Simulation summary

Task: estimate the r²SCAN result for NaCuO2 (sodium cuprate(III)) [#12].
Answer: me*[010] 0.52 m_e, me* at 6° from the ab-plane normal 0.85 m_e and electron mass 6° off the a-axis 5.8 m_e

Q: What does r²SCAN give for Mo4Rh2Ir3 [C2/m]?
A: The average Mo Bader charge is 0.83 e, the average Rh Bader charge is -0.47 e and the average Ir Bader charge is -0.80 e.

Task: estimate the r²SCAN result for Mg8SnBi2 [#12].
Answer: unscreened Drude ħω_p 4.73 eV, minimum Drude plasma frequency over polarization directions 4.16 eV, energy of the lowest-lying plasmon 12.30 eV, Q_LSP (−ε′/ε″) at 633 nm 0.36, solar absorptance of an opaque sample 30 % and VLT (10 nm film) 15 %

Q: What does r²SCAN give for TbCr2Si2 [I4/mmm]?
A: The bulk modulus B is 102 GPa.

Task: estimate the r²SCAN result for AgIn2Sn [#164].
Answer: unscreened Drude ħω_p 7.45 eV, minimum Drude plasma frequency over polarization directions 7.15 eV, energy of the lowest-lying plasmon 11.21 eV, Q_LSP (−ε′/ε″) at 633 nm 1.7, solar absorptance of an opaque sample 17 % and VLT (10 nm film) 21 %

Q: What does r2SCAN+U give for NaCdPuCl6 [#163]?
A: The E above hull is 27 meV per atom and the ρ is 3.92 g cm⁻³.

Q: What does r²SCAN give for CdAl2B28 [#1]?
A: The 4d-projected electron count per Cd site in the occupied bands is 9.9, the Cd 4d-band center vs. VBM (occupied states) is -9.14 eV, the 3p-projected electron count per Al site in the occupied bands is 1.3, the Al 3p-band center vs. VBM (occupied states) is -7.69 eV, the 2p-projected electron count per B site in the occupied bands is 2.4 and the B 2p-band center vs. VBM (occupied states) is -4.93 eV.

Task: estimate the r²SCAN result for B2 FeRh [Pm-3m].
Answer: intraband plasma frequency 5.59 eV, r.m.s. Fermi speed 4.32 ×10⁵ m/s, figure of merit ρ0λ 9.34 ×10⁻¹⁶ Ω m² and spin polarization P of the electric current 42 %

Task: estimate the r2SCAN+rVV10 result for the 237Np Mössbauer spectrum of TlNpI6 [#12].
Answer: Np Mössbauer shift δ (w.r.t. NpAl2) -7 mm/s

Q: What does r²SCAN give for Nb12PdGa3 [#47]?
A: The nearest-neighbour spacing d(Nb–Nb) is 2.48 angstrom, the Nb–Ga nearest-neighbor distance is 2.86 angstrom and the Nb–Pd nearest-neighbor distance is 2.87 angstrom.

Task: estimate the r²SCAN result for Mg2AuAl [#194].
Answer: ε″ (interband, 0.5 eV) 11, ε″ (interband, 0.75 eV) 5.4, ε″ (interband, 1 eV) 5.1, ε″ (interband, 1.25 eV) 7.2, ε″ (interband, 1.5 eV) 17 and ε″ (interband, 2 eV) 34

Task: estimate the r2SCAN+rVV10 result for Y4GeBi2 [#122].
Answer: product of resistivity and electron mean free path along the least favourable axis 66.3 ×10⁻¹⁶ Ω m² and spin polarization P of the electric current 95 %

Q: What does r²SCAN give for CaLa2O4 [#227]?
A: The G is 37.0 GPa, the elastic modulus is 98.4 GPa, the Poisson's ratio is 0.33, the ρ is 4.86 g cm⁻³, the bulk modulus is 95.8 GPa and the universal anisotropy factor AU is 0.09.

Q: What does r²SCAN give for C4H4AgF4N2NbO [#64]?
A: The r2SCAN band gap before spin-orbit correction is 1.52 eV.

Task: estimate the r2SCAN+rVV10 result for Cs3LaCl6 [#15].
Answer: formation energy per atom -2.57 eV/atom

Task: estimate the r²SCAN result for TaO2 (tantalum dioxide) [#88].
Answer: 5d-projected electron count per Ta site in the occupied bands 2.7, Ta 5d-band center vs. VBM (occupied states) -4.87 eV, 2p-projected electron count per O site in the occupied bands 4.9 and O 2p-band center vs. VBM (occupied states) -5.71 eV